Calculations on CoAsO4 in C2/m with DFT-LDA yield a mean atomic volume of 10.0 A^3/atom.
Calculations on NaLiTiTeO6 in R3 with r2SCAN meta-GGA yield a mean atomic volume of 11.7 A^3/atom.
With HSE06+D3, we obtain for MoCl6 in P-31m a mean atomic volume of 27.2 A^3/atom.
With HSE06 hybrid DFT, we obtain for HfTa2N in P4/nmm a mean atomic volume of 15.1 A^3/atom.